Crystal & Space group & System & Method & Remark & Result \\
\hline
Sr$_{5}$InGa$_{5}$ & No. 187 & Sr$_{\mathrm{i}}^{0}$, supercell size: 33 atoms & r2SCAN & - & average DOS within approximately ±0.4 eV of the Fermi level 0.446 states/eV per atom \\
IrB$_{3}$ & No. 187 & - & r2SCAN & - & average DOS within approximately ±0.4 eV of the Fermi level 0.406 states/eV per atom \\
Sn$_{7}$Ge$_{4}$Si$_{3}$ & No. 8 & - & r²SCAN+D3(BJ)-ATM & - & average DOS within approximately ±0.4 eV of the Fermi level 0.089 states/eV per atom \\
Rh$_{6}$NiAl$_{5}$ & No. 65 & - & LDA & - & average DOS within approximately ±0.4 eV of the Fermi level 0.596 states/eV per atom; near-E$_{F}$ spin polarization -22.96 %; largest atomic spin magnetic moment 0.449 μB \\
Sc$_{8}$CN$_{3}$S$_{3}$ & No. 166 & Vac$_{\mathrm{N}}^{0}$, supercell size: 30 atoms & r²SCAN+D3(BJ) & - & average DOS within approximately ±0.4 eV of the Fermi level 0.387 states/eV per atom \\
RuO2 & Pa-3 & Pd substituting for Ru, 1 in 8 & HSE06 & - & average DOS within approximately ±0.4 eV of the Fermi level 0.248 states/eV per atom \\
Ba$_{5}$As$_{2}$ & No. 15 & - & HSE06 & - & average DOS within approximately ±0.4 eV of the Fermi level 0.728 states/eV per atom \\
Hf3Ge2 & P4/mbm & V substituting for Ge, 1 in 12 & r2SCAN & - & average DOS within approximately ±0.4 eV of the Fermi level 0.608 states/eV per atom \\
Hf$_{2}$FeIr$_{2}$CuGa$_{2}$ & No. 115 & Vac$_{\mathrm{Ir}}^{0}$ (site 1 of 2), supercell size: 32 atoms & r2SCAN & - & average DOS within approximately ±0.4 eV of the Fermi level 0.487 states/eV per atom; near-E$_{F}$ spin polarization 8.30 %; total spin moment per cell 2.96 μB; largest atomic spin magnetic moment 1.378 μB \\
Ag$_{5}$Cu$_{4}$ & No. 12 & Mg$_{\mathrm{Ag}}$ (site 2 of 3), sublattice concentration 1/20 & r2SCAN & - & average DOS within approximately ±0.4 eV of the Fermi level 0.284 states/eV per atom \\
Ru$_{4}$Al$_{3}$B$_{2}$ & No. 123 & Vac$_{\mathrm{Al}}^{0}$ (next to 2 Al, 4 B and 8 Ru), supercell size: 36 atoms & BEEF-vdW & - & average DOS within approximately ±0.4 eV of the Fermi level 0.431 states/eV per atom \\
Ca$_{2}$IrPtN$_{2}$ & No. 47 & - & LDA & - & average DOS within approximately ±0.4 eV of the Fermi level 0.330 states/eV per atom \\
Co2Al5 & P63/mmc & Ru substituting for Co (12-fold site), 1 in 8 & PBEsol & - & average DOS within approximately ±0.4 eV of the Fermi level 0.358 states/eV per atom \\
Ru$_{3}$RhAl$_{4}$ & No. 123 & - & r2SCAN & doubtful & average DOS within approximately ±0.4 eV of the Fermi level 0.544 states/eV per atom \\
Ti$_{6}$VCrMn$_{8}$ & No. 139 & - & vdW-DF3-opt2 & doubtful: the average over energy may be far from the value at the Fermi level itself, and can even change the other way & average DOS within approximately ±0.4 eV of the Fermi level 0.924 states/eV per atom \\
Nb$_{2}$Mn$_{3}$Ge & No. 166 & - & LDA & - & average DOS within approximately ±0.4 eV of the Fermi level 1.144 states/eV per atom; near-E$_{F}$ spin polarization 38.24 %; largest atomic spin magnetic moment 0.919 μB \\
Pt$_{5}$Se$_{8}$Te$_{2}$ & No. 164 & Br$_{\mathrm{Se}}$ (site 3 of 4), sublattice concentration 1/24 & BEEF-vdW & - & average DOS within approximately ±0.4 eV of the Fermi level 0.289 states/eV per atom \\
Zr$_{6}$RuBi$_{2}$ & No. 157 & Ta$_{\mathrm{Zr}}$ (13-fold site), sublattice concentration 1/18 & r²SCAN+SOC & - & average DOS within approximately ±0.4 eV of the Fermi level 0.825 states/eV per atom \\
Ta$_{2}$W$_{2}$VC$_{5}$ & No. 139 & - & BEEF-vdW & - & average DOS within approximately ±0.4 eV of the Fermi level 0.489 states/eV per atom \\
RuCoCu2 & P4/mmm & Pt substituting for Co, 1 in 9 & HISS & - & average DOS within approximately ±0.4 eV of the Fermi level 0.385 states/eV per atom; near-E$_{F}$ spin polarization -28.13 %; total spin moment per cell 32.84 μB; largest atomic spin magnetic moment 2.306 μB \\
Y$_{3}$AlN & No. 63 & Vac$_{\mathrm{Y}}^{0}$ (14-fold site), supercell size: 30 atoms & LDA & - & average DOS within approximately ±0.4 eV of the Fermi level 0.758 states/eV per atom \\
Zr$_{10}$Ga$_{3}$Bi$_{3}$ & No. 189 & Vac$_{\mathrm{Ga}}^{0}$, supercell size: 32 atoms & HSE06 & - & average DOS within approximately ±0.4 eV of the Fermi level 0.547 states/eV per atom \\
Y$_{4}$Nb$_{2}$Ir$_{8}$GaSi$_{5}$ & No. 35 & far configuration & r²SCAN-L & - & average DOS within approximately ±0.4 eV of the Fermi level 0.569 states/eV per atom \\
Cu$_{6}$AuSn & No. 187 & - & BLYP & - & average DOS within approximately ±0.4 eV of the Fermi level 0.302 states/eV per atom \\
WRh$_{2}$Co & No. 38 & Al$_{\mathrm{Co}}$, sublattice concentration 1/8 & PBEsol & - & average DOS within approximately ±0.4 eV of the Fermi level 0.729 states/eV per atom; near-E$_{F}$ spin polarization -1.54 %; total spin moment per cell 2.832 μB; largest atomic spin magnetic moment 0.568 μB \\
La$_{2}$Au$_{3}$ & No. 139 & - & r²SCAN+SOC & - & average DOS within approximately ±0.4 eV of the Fermi level 0.582 states/eV per atom \\
silver difluoride & No. 71 & - & rev-vdW-DF2 & - & average DOS within approximately ±0.4 eV of the Fermi level 0.618 states/eV per atom \\
TaWSi4 & C2/m & - & HSE06 & - & average DOS within approximately ±0.4 eV of the Fermi level 0.203 states/eV per atom \\
lead(IV) oxide & No. 62 & Nb$_{\mathrm{Pb}}$, sublattice concentration 1/8 & vdW-DF-cx & - & average DOS within approximately ±0.4 eV of the Fermi level 0.095 states/eV per atom \\
Sr$_{2}$ZrAlO$_{6}$ & No. 139 & S$_{\mathrm{O}}$, sublattice concentration 1/18 & HSE06 & - & average DOS within approximately ±0.4 eV of the Fermi level 0.349 states/eV per atom \\
EuAgP & P63/mmc & neutral N interstitial, 24-atom cell & r2SCAN & doubtful & average DOS within approximately ±0.4 eV of the Fermi level 1.838 states/eV per atom \\
Y2RhSi3 & P63/mmc & Ta substituting for Y (next to 12 Si), 1 in 8 & PBEsol & - & average DOS within approximately ±0.4 eV of the Fermi level 0.312 states/eV per atom \\